Calculated properties

CoV$_3$Hf$_2$ (space group R$\bar{3}$m), at 15 GPa by GGA-PBEsol => DOS near E$_F$ (about ±0.2 eV) 0.859 states/eV per atom
Co$_3$Fe$_5$Mn$_2$ (space group P2/m) by PBEsol+SOC (remark: doubtful) => DOS near E$_F$ (about ±0.2 eV) 1.389 states/eV per atom, max. atomic spin moment m$_s$ 1.881 μB, magnitude of the largest atomic orbital magnetic moment 0.052 μB
SnFe$_5$ (space group P$\bar{3}$m1) by PBEsol+SOC => DOS near E$_F$ (about ±0.2 eV) 0.798 states/eV per atom, max. atomic spin moment m$_s$ 2.428 μB, magnitude of the largest atomic orbital magnetic moment 0.069 μB
HfZrRh4 (space group F-43m) by r2SCAN meta-GGA => DOS near E$_F$ (about ±0.2 eV) 0.991 states/eV per atom
Cu$_5$Co$_2$ (space group R$\bar{3}$m) by r2SCAN meta-GGA => DOS near E$_F$ (about ±0.2 eV) 0.400 states/eV per atom, electron spin polarization in an energy window around E$_F$ -31.23 %, max. atomic spin moment m$_s$ 1.845 μB
AgCu2SbSe4 (space group I-42m) by SG4 => DOS near E$_F$ (about ±0.2 eV) 0.191 states/eV per atom
Cu$_3$Mg$_3$P$_4$ (space group P$\bar{4}$3m) by r2SCAN meta-GGA => DOS near E$_F$ (about ±0.2 eV) 0.502 states/eV per atom
Ta2CoSi2 (space group P4/mbm) by TM => DOS near E$_F$ (about ±0.2 eV) 0.737 states/eV per atom